Within DFT-PBEsol, Co2PtPd [P4/mmm] is found to have an elastic constant C13 of 171.8 GPa, an elastic constant C33 of 320.7 GPa, an elastic constant C44 of 143.4 GPa, a largest spin moment on one atom of 1.921 μB, a Poisson's ratio (Hill average) of 0.287 and a longitudinal speed of sound in a polycrystal of 5.329 km/s.
Within DFT-r2SCAN, a neutral O vacancy defect (site 2 of 3) in monoclinic NaSr$_2$RuO$_6$ [P2$_1$/c] (40 atoms per supercell) is found to have a calculated widest gap near the Fermi level of 0.220 eV and a calculated gap between filled and empty levels of 0.000 eV.
The (10-10) surface of Ca6NiAs2 [P-62m] (20.4 Å film) was studied in DFT-HSE06 (remark: doubtful: it includes the strain energy of another functional's geometry), where its surface energy equals 0.42 J/m2.
Within SevenNet-l3i5 (machine-learned potential), a (100)-oriented surface of tetragonal FePdP [P4/nmm] (t$_{film}$ = 9.0 Å) is found to have a surface energy of 1.53 J/m2.
A neutral Pt vacancy (site 1 of 3) in Sr2Pt4Zn3Ga [P-4m2] (30-atom cell) was studied in r²SCAN-L, where its density of states within about 0.4 eV of the Fermi level equals 0.366 states/eV per atom.
Within EV93, the (110) surface of VRh4Pt4 [I4/mmm] (17.3 Å film) is found to have a calculated band gap of 0.00 eV.
CrFe2Ni9 [P4/mmm] was studied in DFT-r2SCAN, where its lattice constant a equals 3.526 Å and its lattice constant c equals 10.56 Å.
The (11-20) surface of K6AsBi [P-6m2] (5.9 Å film) was studied in DFT-r2SCAN, where its mean distance to the nearest neighbour equals 3.377 Å, its distance between the film's outermost nuclei equals 4.118 Å and its shortest distance between two atoms equals 3.240 Å.
A (11$\bar{2}$0)-oriented surface of hexagonal Fe [P6/mmm] (t$_{film}$ = 9.5 Å) was studied in MGGAC, where its net magnetic moment equals 2.73 μB/atom.
Within optB88-vdW, the (110) surface of LaYGa2 [P4/mmm] (10.2 Å film) is found to have a density of states within about 0.2 eV of the Fermi level of 0.701 states/eV per atom.
A (110)-oriented surface of cubic MnCoPtGa [F$\bar{4}$3m] (t$_{film}$ = 4.2 Å) was studied in DFT-HSE06, where its density of states within about 0.2 eV of the Fermi level equals 0.331 states/eV per atom, its spin polarisation near the Fermi level equals -25.84 % and its largest spin moment on one atom equals 4.262 μB.
Within DFT-r2SCAN, the (010) surface of Ti6WIr5 [Cmmm] (19.3 Å film) is found to have a surface energy of 2.05 J/m2.
Within DFT-HSE06, rhombohedral Si$_{15}$Cl [R$\bar{3}$m] (dopants close together) is found to have a calculated widest gap near the Fermi level of 0.545 eV and a calculated gap between filled and empty levels of 0.149 eV.
Hg incorporated on the Al sublattice (site 2 of 4) in kyanite (Al$_2$SiO$_5$) (1 of 8 replaced) was studied in DFT-r2SCAN, where its net spin moment of the cell equals 1 μB and its largest spin moment on one atom equals 0.293 μB.
Within rVV10, monoclinic Bi$_3$SbSeTe$_5$ [Cm] is found to have a calculated gap between filled and empty levels of 0.200 eV.
Within DFT-HSE06, a (010)-oriented surface of monoclinic Ag$_2$Cr$_2$SiS$_6$ [C2/m] (t$_{film}$ = 5.1 Å) (remark: not the ground state) is found to have a calculated band gap of 0.42 eV.
A (0001)-cut slab of NbNi$_3$ (roughly 13 Å in thickness, outermost Nb sites occupied by Ta) was studied in HISS, where its work function equals 5.12 eV.
Within PET-OMAD-S (machine-learned potential), triclinic Cu$_4$Zn$_2$Sn$_2$CSe$_7$ [P1] (dopants close together) is found to have an interaction energy of the pair (negative for attraction) of 0.171 eV.
tetragonal Rh$_2$Zn [I4/mmm] was studied in DFT-PBEsol, where its formation energy equals -0.18 eV/atom.
Within DFT-PBEsol, a (100)-oriented surface of tetragonal SrCo$_2$Ga$_2$ [P4/nmm] (t$_{film}$ = 10.4 Å) is found to have a mean distance to the nearest neighbour of 2.448 Å, a distance between the film's outermost nuclei of 9.190 Å and a shortest distance between two atoms of 2.245 Å.
Within HSEsol, a nanosheet of monoclinic TaMoS$_2$Se$_2$ [P2/m] (2-layer slab) is found to have a calculated band gap of 0.00 eV.
orthorhombic Cu$_2$SiSe$_2$S [Cmc2$_1$] was studied in N12 (remark: doubtful: it includes the strain energy of another functional's geometry), where its energy of mixing from Cu2SiS3 and Cu2SiSe3 in the Cmc21 structure equals 17 meV/atom.
In incorporated on the Sc sublattice in rhombohedral Y$_2$Sc$_2$GaN$_5$ [R$\bar{3}$m] (1 of 6 replaced) was studied in HISS, where its calculated widest gap near the Fermi level equals 2.070 eV and its calculated gap between filled and empty levels equals 2.070 eV.
Within DFT-HSE06, Zr3Ti3GaSb2 [P-62m] is found to have a density of states within about 0.4 eV of the Fermi level of 0.308 states/eV per atom.